DFT results

r2SCAN+rVV10 gives Ba6P3N in R-3 a bulk modulus of 28 GPa.
DFT-r2SCAN gives SrAgZnSi₂ in No. 119 a bulk modulus of 76 GPa.
DFT-r2SCAN predicts that VPd₅Pt₄ in No. 12 has a bulk modulus of 218 GPa.
DFT-r2SCAN gives YRhIr₂B₂ in No. 65 a bulk modulus of 249 GPa.
r2SCAN+U predicts that SrMn(SO4)2 in R-3 has a bulk modulus of 64 GPa.
DFT-r2SCAN predicts that SrAu₄Bi in No. 216 has a bulk modulus of 94 GPa.
DFT-r2SCAN predicts that La₂RuSi in No. 38 has a bulk modulus of 60 GPa.
DFT-r2SCAN gives ordered Hf₀.₅Zr₀.₅N in No. 166 a bulk modulus of 270 GPa.
DFT-r2SCAN gives Ti₅ZnAl₂ in No. 139 a bulk modulus of 91 GPa.
DFT-r2SCAN predicts that MgAgAl2 in Cmcm has a bulk modulus of 80 GPa.
r2SCAN+rVV10 gives C11H9NO4 in P21 a bulk modulus of 14 GPa.
DFT-r2SCAN predicts that Sc₆Cu₅Ge in No. 71 has a bulk modulus of 95 GPa.